DFT results

* thermal ALD of Mo on Mo(110) from Mo(PhMe)2, then chd, doses: 10 Pa for 2 s then 100 Pa for 10 s, with 5 s purges, chd: 1,3-cyclohexadiene: a mean-field microkinetic model on rev-vdW-DF2 (worse than guessing on published processes) (remark: this model missed its lab check; the model has no sink for the precursor's carbon, so any that stays limits growth; no growth of Mo, with solid MoC favoured; that may be false, as this functional puts deposition too far uphill) net Mo growth per cycle (100 °C) 0.00 atoms/nm²
* thermal-mode ALD of MoSi2, step 1 Mo(PF3)6, step 2 Si3H8, on the Si-terminated tetragonal MoSi2(112) growth surface, doses: 10 Pa for 2 s then 100 Pa for 10 s, with 5 s purges: a mean-field microkinetic model on r2SCAN+rVV10//rev-vdW-DF2 (worse than guessing on published processes) (remark: this model missed its lab check; saturation is unsure, as dense layers rebuild the surface; no growth of MoSi2; that may be false, as this functional puts deposition too far uphill; not yet steady) net Mo growth per cycle (300 °C) 0.00 atoms/nm², net Si growth per cycle (300 °C) 0.00 atoms/nm²